| Crystal | Symmetry | Case | Theory | Remark | Result |
|---|---|---|---|---|---|
| Ca1 Hf2 Mn1 Se6 | P$\bar{1}$ | - | r2SCAN | - | volume 27 A^3/atom |
| Co4 Hf1 Mg2 Mo1 | P4/mmm | - | r2SCAN | - | modulus of rigidity (G) 82 GPa; modulus of elasticity 206 GPa |
| (2 0 $\bar{1}$)-oriented Ba2 Sb2 Te5 surface | P2$_1$/c | - | r2SCAN | - | surface energy σ 0.3 J/m² |
| Mo1 O6 Pd1 Ru1 | P4$_2$nm | - | r2SCAN | - | mass per unit volume 6.65 g/cm³; formation energy with respect to competing phases 108 meV/atom; cohesion energy 5.01 eV/atom; electronic DOS g(E$_F$) 0.17 per eV per atom |
| As1 La1 Mg2 S5 | P$\bar{1}$ | - | r²SCAN+rVV10 | - | mass per unit volume 3.68 g/cm³; formation energy with respect to competing phases 72 meV/atom; cohesion energy 4.38 eV/atom |
| Fe1 Mn2 S3 | P4/nmm | double counting: following, bands: pbesol, kelvin: 600 | PBEsol+DMFT at 600 K, paramagnetic | - | gap in the paramagnetic DMFT spectral function 0.0 eV; largest persistent on-site moment along one axis in the paramagnetic DMFT solution 4.76 Bohr magnetons; largest unscreened (instantaneous) local moment along one axis within DMFT 4.78 Bohr magnetons |
| YbHgO2 | P2/c | - | HSEsol | - | calculated minimum direct band gap 0.82 eV; mass per unit volume 10.15 g/cm³; formation energy with respect to competing phases 201 meV/atom |
| (1 1 3)-oriented Fe1 Pd6 Tm1 surface | P4/mmm | - | r2SCAN | - | surface energy σ 1.7 J/m² |
| Ba5 Pa3 Te12 | P$\bar{6}$2m | - | r²SCAN+rVV10 | the magnetic order is undecided | largest local moment 0.37 Bohr magnetons; saturation magnetization 0.01 T; magnitude of the spin polarization at the Fermi level 100 %; ferromagnetic stabilization energy relative to the lowest competing magnetic order 0.0 meV per magnetic atom |
| Al2 Au2 Zr1 | F$\bar{4}$3m | - | r2SCAN | - | mass per unit volume 10.29 g/cm³; formation energy with respect to competing phases 52 meV/atom; cohesion energy 4.49 eV/atom; electronic DOS g(E$_F$) 0.38 per eV per atom |
| Be4 Li1 N3 | P2$_1$ | - | diffusion Monte Carlo on cohesion (with LDA's fixed nodes, against r²SCAN) | - | DMC correction to the cohesive energy -0.20 eV/atom |
| As2 Nb1 Ni1 | Pnma | spin-unpolarized | r²SCAN+rVV10 | - | ΔH$_f$ -0.6 eV/atom |